Simulation summary

With HSE06, we obtain for O vacancy close to the Ge(001)/SiO2 interface (5.3 Å from interface 2 in a-SiO2, coordinated by 2 Si) (remark: one site in one model; this method missed its lab check) an isotropic Si-29 hyperfine coupling of the atom with the most spin (charge state +1) of -1154.1 MHz.